- TaB in Cmcm: r2SCAN, from the optical spectrum intraband plasma energy ħω_p 5.13 eV
- Ba2 O6 Pb1 Tl1 in R3̄, wavelength: 633, thickness: 200: PBEsol, from the optical spectrum intraband plasma energy ħω_p 2.35 eV
- Pb3 S17 Zn17 in P3m1: r2SCAN, from the optical spectrum intraband plasma energy ħω_p 2.01 eV
- Cl2 N1 Sc2 in P3̄m1: r2SCAN+rVV10, from the optical spectrum intraband plasma energy ħω_p 3.38 eV
- Hf2Zr2CN3 in R-3m, wavelength: 800, thickness: 10: PBEsol, from the optical spectrum intraband plasma energy ħω_p 7.33 eV
- Ba1 Pt1 Sr1 in Pnma: r2SCAN, from the optical spectrum intraband plasma energy ħω_p 1.72 eV
- Al2 Ga3 Sc1 in P4/mmm: r2SCAN, from the optical spectrum intraband plasma energy ħω_p 6.24 eV
- As1 K1 S4 Zr3 in Pmma, wavelength: 633, thickness: 10: r2SCAN+rVV10, from the optical spectrum intraband plasma energy ħω_p 2.30 eV
- K2Ag3BH4 in P-3: r2SCAN+rVV10, from the optical spectrum intraband plasma energy ħω_p 4.42 eV
- Al1 Ca1 In1 in Pnma: r2SCAN, from the optical spectrum intraband plasma energy ħω_p 3.39 eV
- Ca1 H1 Pb1 Tl5 in P4/nmm, wavelength: 633, thickness: 10: r2SCAN+rVV10, from the optical spectrum intraband plasma energy ħω_p 4.78 eV
- Heusler MgPd₂In, wavelength: 633, thickness: 10: PBEsol, from the optical spectrum intraband plasma energy ħω_p 7.83 eV
- ScRh3Si7 in R-3c: r2SCAN, from the optical spectrum intraband plasma energy ħω_p 1.74 eV
- Al2 Cu1 Y1 in Cmcm: r2SCAN, from the optical spectrum intraband plasma energy ħω_p 3.00 eV
- B1 Pd6 Tl2 in Fm3̄m: r2SCAN, from the optical spectrum intraband plasma energy ħω_p 4.13 eV
- Ir4 Mg1 Rh4 in P3̄m1: r2SCAN, from the optical spectrum intraband plasma energy ħω_p 5.28 eV